First-principles data

| formula | system | theory | remark | result |
|---|---|---|---|---|
| (101) surface of α-cristobalite SiO₂ with 4.9 Q³ silanols per nm² | reaction O-H* + Ti(C5Me5)(OMe)3 → O-Ti(C5Me5)(OMe)2* + MeOH (first ligand exchange), 1.63 nm² surface cell | r²SCAN+rVV10 | - | zero-point correction to the activation barrier (from the adsorbed state) -0.10 eV; zero-point correction to the transition-state energy (relative to the separated reactants) -0.07 eV; zero-point correction to the adsorption energy before reaction 0.03 eV; zero-point correction to the reaction energy (from the separated reactants to the separated products) -0.02 eV |
| hydroxylated monoclinic HfO2(-111), with 2.3 terminal OH, 2.3 bridging OH and 2.3 H2O per nm² | one impact of a neutral 50 eV Ar atom, incident along the normal, aimed at a point 0.1 Å from the highest Hf atom, on a line that passes 1.78 Å from O 1.0 Å below the top and 0.10 Å from Hf 2.1 Å below the top, slab at 0 K, depths below the host's highest atom, negative above it | r²SCAN molecular dynamics | the pseudopotentials make the closest collision's repulsion too high; the total energy wasn't well conserved; one trajectory, not a mean | gain in potential energy (at 26.8 fs) 15.06 eV; gain in potential energy (at 34.1 fs) 4.17 eV; gain in potential energy (at 40.6 fs) 5.26 eV; gain in potential energy (at 47 fs) 6.35 eV; gain in potential energy (at 53.4 fs) 8.65 eV; gain in potential energy (at 94.1 fs) 18.04 eV |